Calculated properties

We ran r2SCAN on the recoil ejection of SiBr from the surface of β-Si3N4(0001) with 6.0 NH2 and 6.0 NH per nm², then modified (NH2 replaced by Br: 0.7 per nm²) (COM kick to SiBr along the outward normal, 3 Si-N bonds to slab, group's Si at depth 2.30 Å from topmost atom, A_cell = 1.50 nm², T = 0 K) and found that its mean length of its Si-N bonds to the surface before the kick is 1.71 Å, its Si-Br bond length within the group before the kick is 2.29 Å, its total Bader charge of the group before recoil is 2.24 e, its q_Bader of the kicked Si (before the kick) is 2.97 e and its mean Bader charge ⟨q_N⟩ of its bonding partners before the recoil is -2.20 e.